* amorphous SiO2 with 4.1 OH per nm², reaction O-H* + AlHMe2 → O-AlHMe* + CH4 (AlHMe2 = hydridodimethylaluminium), 1.45 nm² cell: rev-vdW-DF2//r²SCAN+rVV10 (remark: not checked against measurements; one patch of a glass that a learned potential made; the gaseous product is hardly bound there; the slab has a lower form) reaction energy from the separated reactants to the adsorbed products -1.95 eV
* clean W(110) surface, reaction MoO2Br2 → MoO2Br* + Br* at a full inhibitor layer of (dimethylamino)trimethylsilane (bound by SiMe3(NMe2) → SiC5H14N* + ½ H2; 2.0 per nm²), A = 1.48 nm² per cell: optB88-vdW//r²SCAN+rVV10 (remark: not checked against measurements; a higher saddle may lie on the way) ΔE‡ relative to the separated reactants -3.60 eV, activation energy from the adsorbed state 0.37 eV, transition-state energy difference between the inhibited and uninhibited surfaces (inhibited − uninhibited, each at its best site) 1.36 eV
* native oxide of molybdenum, modeled as amorphous MoO3 with 4.1 OH per nm², reaction Ru(tmm)(CO)3 → Ru(tmm)(CO)2* + CO (Ru(tmm)(CO)3 = tricarbonyl(trimethylenemethane)ruthenium) at a full inhibitor layer of aniline (bound by aniline + OH* → C6H6N* + H2O; 2.7 per nm²), A = 1.46 nm² per cell: rev-vdW-DF2//r²SCAN+rVV10 (remark: not checked against measurements; a structure isn't fully relaxed; one patch of a glass that a learned potential made) reaction energy between isolated reactants and isolated products 0.84 eV
* a-HfO2 (6.7 OH/nm²), diethylzinc adsorbed on a full inhibitor layer of (dimethylamino)trimethylsilane (bound by SiMe3(NMe2) + H* → SiC3H9* + C2H7N; 2.5 per nm²), less one molecule per cell,, 1.19 nm² periodic slab, gas held at 10 Pa: transition-state theory on r²SCAN+rVV10 (remark: not checked against measurements; one patch of a glass that a learned potential made; with estimated vibrations) log10 θ_eq of the intact molecule at 250 °C, neglecting reactions -4.3
* wz-CoO(0001) with 5.7 bridging OH nm⁻², as a model of the native oxide on cobalt, reaction Ru(tmm)(CO)3 → C7H5O3Ru* + H* (by C-H scission, and then H2O leaves to the gas; Ru(tmm)(CO)3 = tricarbonyl(trimethylenemethane)ruthenium) at a full inhibitor layer of butanethiol (bound by BuSH + OH* → C4H9S* + H2O; 5.7 per nm²), less one molecule per cell,, A = 1.40 nm² per cell: HSE06-D3(BJ)//r²SCAN+rVV10 (remark: not checked against measurements; from a constrained structure, not a true saddle; the highest top is that of the by-product's leaving; the true top may be higher) ΔE‡ relative to the separated reactants 3.23 eV, activation energy from the adsorbed state 3.69 eV, energy of an earlier top, at which the bonds change (relative to the separated reactants) 2.16 eV
* H-terminated Si0.5Ge0.5(100)-(2×1) (one H per dimer atom), GeCl4 adsorbed, A = 1.22 nm² per cell: optB88-vdW//r²SCAN+rVV10 (remark: not checked against measurements; one random arrangement of the alloy) E_ads of the molecule (negative = bound) -0.46 eV
* a-Ta2O5 (4.7 OH/nm²), reaction O-H* + Ru(cymene)(chd) → O-Ru(chd)(cymene·H)* (Ru(cymene)(chd) = (1,3-cyclohexadiene)(p-cymene)ruthenium), A = 1.27 nm² per cell: rev-vdW-DF2//r²SCAN+rVV10 (remark: not checked against measurements; one patch of a glass that a learned potential made; the slab has a lower form) reaction energy from the separated reactants to the adsorbed products -0.26 eV
* clean Cu(111) surface, reaction AlHMe2 → AlMe2* + H* (AlHMe2 = hydridodimethylaluminium) at a full inhibitor layer of aniline (bound by aniline → C6H6N* + ½ H2; 5.4 per nm²), less one molecule per cell,, 1.48 nm² periodic slab, gas held at 10 Pa: transition-state theory on optB88-vdW//r²SCAN+rVV10 (remark: not checked against measurements; assumes that the H is carried off; with estimated vibrations) log10(r_net / s⁻¹) per site at 150 °C, competing reactions neglected 4.5, log10(r_net / s⁻¹) per site at 250 °C, competing reactions neglected 4.5, log10(r_net / s⁻¹) per site at 350 °C, competing reactions neglected 4.4